Simulation summary

rock-salt-structured SrO with Sr-site Be substitution (4 in 16 f.u.), space group P1, single quasi-random configuration, relaxed stress-free cell, referred to pseudocubic axes a ≤ b ≤ c by LDA (remark: not checked against measurements; includes local shifts around the defects) → mean polar displacement of Sr along a 0.027 Å, mean polar displacement of Sr along b 0.077 Å, mean polar displacement of Sr along c 0.042 Å, ionic polarization from formal charges 15.3 μC/cm²